HISS gives Ti substituting for Hf in polar orthorhombic HfO₂ (space group Pca2₁) (spin magnetic moments of 0 and 1 μB in charge states 0 and -1, respectively) (remark: such barriers missed their lab check, and real ones can be far lower) a classical barrier to electron trapping by the defect in charge state 0, from configuration-coordinate curves of 0.68 eV, a Marcus barrier height for electron trapping at the defect with charge 0 of 0.72 eV, a classical hole-capture energy barrier from the crossing of the configuration-coordinate curves, initial charge -1 of 2.13 eV and a Marcus-theory energy barrier to hole capture, initial charge -1 of 1.51 eV.

HISS predicts that Pt on Hf's site in HfZrO4 (space group Pc) (net spin 1 μB at charge -1 and 0 μB at charge -2, in a metastable form at charge -1) (remark: such barriers missed their lab check, and real ones can be far lower) has a classical barrier to electron trapping by the defect in charge state -1, from configuration-coordinate curves of 1.01 eV and a Marcus barrier height for electron trapping at the defect with charge -1 of 1.32 eV.

HISS gives an O vacancy in cubic Y₂O₃ (spin magnetic moments of 0 and 1 μB in charge states +2 and +1, respectively) (remark: such barriers missed their lab check, and real ones can be far lower) a classical barrier to electron trapping by the defect in charge state +2, from configuration-coordinate curves of 0.74 eV and a Marcus barrier height for electron trapping at the defect with charge +2 of 0.68 eV.

r²SCAN gives Rh on Ge's site in diamond-cubic Ge (space group Fd-3m) (net spin 0 μB at charge +1 and 1 μB at charge 0) (remark: from an extrapolated curve; such barriers missed their lab check, and real ones can be far lower) a classical barrier to electron trapping by the defect in charge state +1, from configuration-coordinate curves of 1.17 eV.

HSE gives Rh substituting for Ga in monoclinic InGaZnO₄ (space group P2/m) (ordered-cation model, N↑ − N↓ equivalent to 1 μB at q = +1 and 2 μB at q = 0) (remark: such barriers missed their lab check, and real ones can be far lower) a classical barrier to electron trapping by the defect in charge state +1, from configuration-coordinate curves of 0.02 eV, a Marcus barrier height for electron trapping at the defect with charge +1 of 0.03 eV and a Marcus-theory energy barrier to hole capture, initial charge 0 of 0.02 eV.

r²SCAN gives Y substituting for Si in β-Si₃N₄ (spin magnetic moments of 2 and 1 μB in charge states +1 and 0, respectively) (remark: it has rearranged away from the named sites; one charge would lose its carrier to a band; such barriers missed their lab check, and real ones can be far lower) a classical hole-capture energy barrier from the crossing of the configuration-coordinate curves, initial charge 0 of 0.20 eV.

DD-r²SCAN predicts that a P vacancy in InP (spin magnetic moments of 0 and 1 μB in charge states +1 and 0, respectively) (remark: one charge is never the lowest (negative U); from an extrapolated curve; such barriers missed their lab check, and real ones can be far lower) has a classical hole-capture energy barrier from the crossing of the configuration-coordinate curves, initial charge 0 of 1.43 eV.

DD-r²SCAN predicts that Si on N's site in wurtzite GaN (space group P63mc) (net spin 1 μB at charge 0 and 0 μB at charge -1) (remark: from an extrapolated curve; such barriers missed their lab check, and real ones can be far lower) has a classical hole-capture energy barrier from the crossing of the configuration-coordinate curves, initial charge -1 of 1.25 eV.

DD-r²SCAN gives the B–vacancy complex (B_Si–V_Ge) in zinc blende Si₀.₅Ge₀.₅ (alloy with ordered site occupancy, spin-only moment 0 μ_B at charge state -1, 1 μ_B at charge state -2) (remark: the same atoms are lower as another defect; the spin is unsure; the pair isn't bound at some charges; the carrier changes its orbital on the way; such barriers missed their lab check, and real ones can be far lower) a classical barrier to electron trapping by the defect in charge state -1, from configuration-coordinate curves of 0.00 eV and a Marcus barrier height for electron trapping at the defect with charge -1 of 0.00 eV.

DD-r²SCAN gives As substituting for O in quartz (SiO₂) (space group P3₂21) (total spin moment of 1 μB in the +2 charge state and 0 μB in the +1 charge state, with a metastable structure in the +2 charge state) (remark: the spin is unsure; a lower electronic state was found; one vibration describes it poorly; a lower state was found; such barriers missed their lab check, and real ones can be far lower) a classical hole-capture energy barrier from the crossing of the configuration-coordinate curves, initial charge +1 of 0.48 eV and a Marcus-theory energy barrier to hole capture, initial charge +1 of 0.12 eV.

HISS gives C on Si's site next to interstitial H in diamond cubic Si (space group Fd-3m) (net spin 1 μB at charge 0 and 0 μB at charge -1) (remark: such barriers missed their lab check, and real ones can be far lower) a classical barrier to electron trapping by the defect in charge state 0, from configuration-coordinate curves of 0.01 eV and a Marcus barrier height for electron trapping at the defect with charge 0 of 0.02 eV.

HISS gives an Ir interstitial in 4H-SiC (space group P6₃mc) (total spin moment of 1 μB in the +2 charge state and 0 μB in the +1 charge state, with a metastable structure in the +2 charge state) (remark: one charge is never the lowest (negative U); such barriers missed their lab check, and real ones can be far lower) a classical hole-capture energy barrier from the crossing of the configuration-coordinate curves, initial charge +1 of 0.00 eV and a Marcus-theory energy barrier to hole capture, initial charge +1 of 0.00 eV.

HSE predicts that S substituting for O in monoclinic ZrO₂ (space group P2₁/c) (on O bonded to 3 Zr at 2.09 Å on average, magnetization 0 μB per cell at charge 0 and 1 μB per cell at charge -1) (remark: from an extrapolated curve; such barriers missed their lab check, and real ones can be far lower) has a classical barrier to electron trapping by the defect in charge state 0, from configuration-coordinate curves of 0.08 eV and a Marcus barrier height for electron trapping at the defect with charge 0 of 0.10 eV.

HSE gives Nb substituting for Ga in CuAu-type In₀.₅Ga₀.₅As (spin magnetic moments of 1 and 2 μB in charge states +1 and 0, respectively) (remark: such barriers missed their lab check, and real ones can be far lower) a classical barrier to electron trapping by the defect in charge state +1, from configuration-coordinate curves of 0.03 eV, a Marcus barrier height for electron trapping at the defect with charge +1 of 0.03 eV, a classical hole-capture energy barrier from the crossing of the configuration-coordinate curves, initial charge 0 of 0.16 eV and a Marcus-theory energy barrier to hole capture, initial charge 0 of 0.16 eV.

HISS predicts that an O vacancy in hexagonal La₂O₃ (4-fold La-coordinated O site, mean distance 2.39 Å, total magnetic moment 0 μB for q = +2 and 1 μB for q = +1, metastable configuration for q = +1) (remark: from an extrapolated curve; such barriers missed their lab check, and real ones can be far lower) has a classical barrier to electron trapping by the defect in charge state +2, from configuration-coordinate curves of 0.03 eV.

HSE gives Ni substituting for In in bixbyite In₂O₃ (space group Ia3̄) (on In bonded to 6 O at 2.18 Å on average, magnetization 0 μB per cell at charge +1 and 1 μB per cell at charge 0) (remark: a lower electronic state was found; from an extrapolated curve; such barriers missed their lab check, and real ones can be far lower) a classical barrier to electron trapping by the defect in charge state +1, from configuration-coordinate curves of 0.07 eV.

HSE predicts that Mg substituting for Ga in beta-Ga₂O₃ (on Ga bonded to 6 O at 2.00 Å on average, magnetization 1 μB per cell at charge 0 and 0 μB per cell at charge -1) (remark: the carrier changes its orbital on the way; this level is far from its measurements; such barriers missed their lab check, and real ones can be far lower) has a classical barrier to electron trapping by the defect in charge state 0, from configuration-coordinate curves of 0.74 eV.

DD-r²SCAN predicts that Sn on Zn's site in zinc-blende ZnS (space group F-43m) (net spin 0 μB at charge +2 and 1 μB at charge +1) (remark: from an extrapolated curve; such barriers missed their lab check, and real ones can be far lower) has a classical barrier to electron trapping by the defect in charge state +2, from configuration-coordinate curves of 0.67 eV.

HISS gives interstitial Au in alpha-Al2O3 (space group R-3c) (net spin 1 μB at charge +2 and 0 μB at charge +1) (remark: the same atoms are lower as another defect; it has rearranged away from the named sites; from an extrapolated curve; such barriers missed their lab check, and real ones can be far lower) a classical hole-capture energy barrier from the crossing of the configuration-coordinate curves, initial charge +1 of 1.29 eV.

HISS predicts that a vacancy of N in wurtzite AlN (space group P63mc) (net spin 0 μB at charge -1 and 1 μB at charge -2) (remark: the spin is unsure; a lower electronic state was found; the carrier changes its orbital on the way; from an extrapolated curve; such barriers missed their lab check, and real ones can be far lower) has a classical barrier to electron trapping by the defect in charge state -1, from configuration-coordinate curves of 0.06 eV.